With r²SCAN+rVV10, we obtain for HfGeO4(001) with a Ru(0001) overlayer (remark: this method failed a lab check: a work of adhesion's change between two substrates) a work of separation of 1.70 J/m², a work of adhesion (capped at twice the metal surface energy) of 1.70 J/m² and a Young contact angle θY of 118 deg.
Calculations on CuGaS2(110) (I-42d) covered by InAs(110) (F-43m) with r²SCAN+rVV10 yield a work of separation of 0.526 J/m², a minimum interfacial distance of 2.51 angstrom and a potential step due to the interface dipole of -0.668 eV.
Calculations on TiSe2(0001) (P-3m1) covered by CuMnAs(110) (P4/nmm) with r²SCAN+rVV10 yield a work of separation of 1.01 J/m², a minimum interfacial distance of 2.43 angstrom and a contact potential difference (CPD) of -1.35 eV.
With HSE06 with r²SCAN's spin-orbit shift, we obtain for monolayer HfSSe stacked on monolayer ZrSe2 a calculated bandgap of ZrSe2 of 1.08 eV and a calculated bandgap of HfSSe of 1.41 eV.
With r²SCAN, we obtain for Zn2SnS4 (I-4, no. 82) an elastic shear modulus of 26 GPa and a Young's modulus E of 65 GPa.
With r²SCAN+rVV10 with HSE06 band edges, we obtain for ScAlO3(100) (Pnma) on Ba2HfS4(001) (I4/mmm) a valence band offset of ScAlO3 with respect to Ba2HfS4 of -1.83 eV and a conduction band offset of ScAlO3 with respect to Ba2HfS4 of 3.09 eV.
Calculations on InP/GaPSb (Sb content 62.5%), (001) orientation, at the in-plane lattice constant of In0.8125Al0.1875P with HSE06 with spin–orbit coupling yield a conduction band offset of GaP0.375Sb0.625 with respect to InP of 0.484 eV, a valence band offset of InP with respect to GaP0.375Sb0.625 of -0.822 eV, a calculated bandgap of InP of 1.41 eV and a calculated bandgap of GaP0.375Sb0.625 of 1.07 eV.
With r²SCAN+rVV10, we obtain for SiO2(10-10) (P3_221) covered by K2Se(111) (Fm-3m) a minimum interfacial distance of 2.31 angstrom.
With r²SCAN+rVV10, we obtain for Fm-3m SnF3(111) on R3m MoS2(0001) a work of separation of 0.168 J/m², a minimum interfacial distance of 3.10 angstrom and a potential step due to the interface dipole of 0.268 eV.
Calculations on ScPd3(110) (Pm-3m) covered by Na(110) (Im-3m), coincidence cell 4 with r²SCAN+rVV10 yield a work of separation of 1.72 J/m², a minimum interfacial distance of 2.76 angstrom and a contact potential difference (CPD) of -1.58 eV.
With r²SCAN+rVV10 with HSE06 band edges, we obtain for R-3m Sb(0001) on F-43m BeS(110) (remark: this method failed a lab check: a barrier's change between two metals on one substrate) an electron Schottky barrier of 1.29 eV and a hole Schottky barrier of 2.79 eV.
With HSE06 with spin–orbit coupling, we obtain for GaSb/Hg0.125Mg0.875Se on GaSb(110) (remark: this method failed a lab check: barrier for electrons) a conduction band offset of Hg0.125Mg0.875Se with respect to GaSb of -0.217 eV.
With r²SCAN+rVV10, we obtain for NdOCl(001) (P4/nmm) covered by Al(100) (Fm-3m) a minimum interfacial distance of 3.19 angstrom and a potential step due to the interface dipole of 0.331 eV.
Calculations on Pb(111) (Fm-3m) covered by Co2FeAl(111) (Fm-3m) with r²SCAN+rVV10 yield a work of separation of 2.45 J/m², a minimum interfacial distance of 2.60 angstrom and a contact potential difference (CPD) of 0.420 eV.
Calculations on Cu(111) (Fm-3m) covered by Nb3Sn(111) (Pm-3n) with r²SCAN+rVV10 yield a work of separation of 3.18 J/m², a minimum interfacial distance of 2.47 angstrom and a contact potential difference (CPD) of -1.15 eV.
Calculations on WO3(−101) with a Cu(111) overlayer with r²SCAN+rVV10 (remark: this method failed a lab check: a work of adhesion's change between two substrates) yield a work of separation of 0.720 J/m², a work of adhesion (capped at twice the metal surface energy) of 0.717 J/m² and a Young contact angle θY of 128 deg.
With r²SCAN+rVV10, we obtain for Pnnm OsSb2(010) on R-3m NaHoS2(10-14) a work of separation of 0.338 J/m², a minimum interfacial distance of 3.21 angstrom and a potential step due to the interface dipole of 0.314 eV.
With r²SCAN+rVV10 with HSE06 band edges, we obtain for GeTe(11-20) (R3m) on Rb2HgO2(001) (I4/mmm) a valence band offset of GeTe with respect to Rb2HgO2 of 0.285 eV and a conduction band offset of GeTe with respect to Rb2HgO2 of -2.40 eV.
Calculations on monolayer Mo0.5W0.5Se2 stacked on monolayer HfS2 with r²SCAN+rVV10 with HSE06 band edges (remark: this method failed a lab check: barrier for holes) yield a valence band offset of HfS2 with respect to Mo0.5W0.5Se2 of -1.42 eV.
With r²SCAN+rVV10, we obtain for MgAg(100) (Pm-3m) covered by Ni3P(110) (I-4) a work of separation of 2.22 J/m², a minimum interfacial distance of 2.40 angstrom and a contact potential difference (CPD) of 1.39 eV.
With r²SCAN+rVV10 with HSE06 band edges, we obtain for NaF(100) (Fm-3m) on ZnO(10-10) (P6_3mc) a valence band offset of NaF with respect to ZnO of -3.07 eV and a conduction band offset of NaF with respect to ZnO of 3.24 eV.
With r²SCAN+rVV10, we obtain for InN(11-20) (P6_3mc) covered by Ba2ZrO4(001) (I4/mmm) a work of separation of 1.82 J/m², a minimum interfacial distance of 2.26 angstrom and a potential step due to the interface dipole of -3.21 eV.
Calculations on TlF3(101) (Pnma) on KLuS2(0001) (R-3m), coincidence cell 2 with r²SCAN+rVV10 with HSE06 band edges yield a valence band offset of TlF3 with respect to KLuS2 of -3.77 eV and a conduction band offset of TlF3 with respect to KLuS2 of -3.81 eV.
Calculations on P-3m1 La2O3(0001) on Fdd2 Sr3As4(010) with r²SCAN+rVV10 with HSE06 band edges yield a valence band offset of La2O3 with respect to Sr3As4 of -2.57 eV and a conduction band offset of La2O3 with respect to Sr3As4 of 1.58 eV.
Calculations on a Pb3Ir gate electrode on amorphous ZrO2 with r²SCAN (remark: a learned potential made the glass; this method failed a lab check: effective work function on HfO₂) yield an EWF of 4.13 eV.
Calculations on Pm-3m LaPd3(110) on R-3m LiCoO2(10-14) with r²SCAN+rVV10 yield a minimum interfacial distance of 2.21 angstrom and a potential step due to the interface dipole of -0.536 eV.
Calculations on monolayer WSe2 stacked on monolayer HfNBr with r²SCAN+rVV10 yield an interface binding energy of 15.6 meV/Å², an interlayer distance of 3.57 angstrom and an interface dipole barrier of 0.0665 eV.
With r²SCAN+rVV10, we obtain for SnS(100) (Pnma) covered by PtAs2(110) (Pa-3) a work of separation of 0.710 J/m², a minimum interfacial distance of 2.31 angstrom and a potential step due to the interface dipole of 0.606 eV.
Calculations on PtTe2(0001) (P-3m1)/BaZnO2(10-10) (P3_121) with r²SCAN+rVV10 with HSE06 band edges (remark: this method failed a lab check: a barrier's change between two metals on one substrate) yield an electron Schottky barrier of 2.19 eV and a hole Schottky barrier of 1.79 eV.
With r²SCAN+rVV10, we obtain for Rb2PtCl6(100) (Fm-3m) covered by ZrN(100) (Fm-3m) (remark: this method failed a lab check: work of separation) a work of separation of 0.504 J/m².
With r²SCAN+rVV10 with HSE06 band edges, we obtain for antimonene on WS2 (remark: this method failed a lab check: barrier for holes) a valence band offset of WS2 with respect to antimonene of -0.952 eV.
Calculations on CoPt(100) (P4/mmm) covered by Sb2Te(0001) (P-3m1) with r²SCAN+rVV10 yield a work of separation of 2.16 J/m², a minimum interfacial distance of 2.64 angstrom and a contact potential difference (CPD) of -0.487 eV.